Q: What does rev-vdW-DF2 give for GeH<sub>3</sub>Cl (space group Cmc2<sub>1</sub>, No. 36) (under 3 GPa)?
A: The mean atomic volume is 13.1 Å³ per atom.